Calculated properties

[HSE06 hybrid DFT] wz-GaN:Zn,Nb with 16.7% Zn and 8.33% Nb as percentages of all cation sites, stress-free, one quasi-random Ga36Zn8Nb4N48 cell (remark: not checked against measurements): electromechanical coupling kt² = 2.0 %
[r2SCAN meta-GGA] an O vacancy in amorphous In-Ga-Zn oxide (In:Ga:Zn = 10:1:1), 177-atom sample no. 3, Fermi level at the conduction band minimum, against ½O2 (remark: a learned potential made the glass; not checked against measurements; corrected for the glass's own relaxation): formation energy at the most stable site (charge +2) = 0.66 eV
[HSE06-D3(BJ)//r2SCAN+rVV10] otherwise chlorine-covered silicon (001)-(2×1) surface, reaction Ge2H6(g) → GeH3* + GeH3* (dissociative adsorption) at the two atoms of one dimer (bare Si and bare Si), 2.36 nm² cell (remark: not checked against measurements): adsorption energy before reaction (negative if bound) = -0.97 eV, reaction energy (from the separated reactants to the product) = -2.89 eV
[PBEsol on r2SCAN+rVV10 geometries] unsupported 6-cation-layer Hf₀.₅Zr₀.₅O₂ (001) slab cleaved from the monoclinic P21/c phase, Hf and Zr in alternate planes, in-plane lattice relaxed, with areas as cut, bare (remark: not checked against measurements; the film left that phase as it relaxed, and what it became depends on the search): excess energy per surface area (mean of both faces, relative to the crystal) = 1.125 J/m², energy relative to the bulk monoclinic (P21/c) phase = 311.4 meV per cation, magnitude of the difference between its faces' vacuum levels = 0.00 eV